compound & space group & functional & energy of mixing from BaGe7P12 and BaGe7As12 in the R-3 structure [meV/atom] \\
\hline
BaGe$_{7}$As$_{3}$P$_{9}$ & No. 1 & DFT-r2SCAN & 8.077 \\